First-principles data

Compound  Symmetry  Method  Result
Pb2 S6 Tl2 U1  C2/m  r²SCAN+rVV10  electrons per atom (filled shells, U 6d) 2.9; electrons per atom (filled shells, U 5f) 2.8; band centre from the valence band top (filled shells, U 5f) -0.95 eV; electrons per atom (filled shells, S 3p) 4.4; band centre from the valence band top (filled shells, S 3p) -1.72 eV
Au1 Ga3 Zr4  Pmm2  r2SCAN  electrons per atom (filled shells, Ga 4p) 2.5; band centre from the Fermi level (filled shells, Ga 4p) -2.34 eV
Al1 Ba2 Sc1 Se5  Cmc2$_{1}$  r²SCAN+rVV10  electrons per atom (filled shells, Ba 5p) 6.0; band centre from the valence band top (filled shells, Ba 5p) -12.11 eV; electrons per atom (filled shells, Sc 3d) 1.6; electrons per atom (filled shells, Al 3p) 1.7; electrons per atom (filled shells, Se 4p) 5.0; band centre from the valence band top (filled shells, Se 4p) -1.70 eV
Al1 Au1 Sn1  C2/m  r2SCAN  electrons per atom (filled shells, Sn 5p) 2.5; band centre from the Fermi level (filled shells, Sn 5p) -3.28 eV
Cs2Th2SnTe6  C2/m  r²SCAN+rVV10  electrons per atom (filled shells, Cs 5p) 6.0; band centre from the valence band top (filled shells, Cs 5p) -8.62 eV; electrons per atom (filled shells, Th 6d) 2.4; electrons per atom (filled shells, Th 5f) 0.6; band centre from the valence band top (filled shells, Th 5f) -1.03 eV; electrons per atom (filled shells, Sn 5s) 1.9
K2UTiS6  Cm  r2SCAN  electrons per atom (filled shells, S 3p) 4.5; band centre from the valence band top (filled shells, S 3p) -2.45 eV
Cs1 N1 O1 Ti1  Pca2$_{1}$  r2SCAN  electrons per atom (filled shells, Cs 5p) 5.9; band centre from the valence band top (filled shells, Cs 5p) -7.74 eV; electrons per atom (filled shells, Ti 3d) 2.2; band centre from the valence band top (filled shells, Ti 3d) -2.20 eV; electrons per atom (filled shells, O 2p) 5.0; band centre from the valence band top (filled shells, O 2p) -1.86 eV
B6 Ca1 Co2  Immm  r2SCAN  electrons per atom (filled shells, Co 3d) 7.8; band centre from the Fermi level (filled shells, Co 3d) -2.61 eV; electrons per atom (filled shells, B 2p) 2.6; band centre from the Fermi level (filled shells, B 2p) -5.17 eV
O9 P3 Zn1  Cc  r2SCAN  electrons per atom (filled shells, Zn 3d) 9.9; band centre from the Fermi level (filled shells, Zn 3d) -3.78 eV; electrons per atom (filled shells, P 3p) 1.1; band centre from the Fermi level (filled shells, P 3p) -5.89 eV; electrons per atom (filled shells, O 2p) 5.0; band centre from the Fermi level (filled shells, O 2p) -3.07 eV
Bi2 Si2 Y5  Cmce  r²SCAN+rVV10  electrons per atom (filled shells, Bi 6p) 3.8; band centre from the Fermi level (filled shells, Bi 6p) -2.79 eV
La1 O4 Ta1  Pbca  r2SCAN  electrons per atom (filled shells, O 2p) 4.9; band centre from the valence band top (filled shells, O 2p) -2.12 eV
Ga1 Mn4 Ti1  C2/m  r2SCAN  electrons per atom (filled shells, Ti 3d) 3.0; band centre from the Fermi level (filled shells, Ti 3d) -1.66 eV; electrons per atom (filled shells, Mn 3d) 5.6; band centre from the Fermi level (filled shells, Mn 3d) -2.85 eV; electrons per atom (filled shells, Ga 4s) 1.4; band centre from the Fermi level (filled shells, Ga 4s) -7.21 eV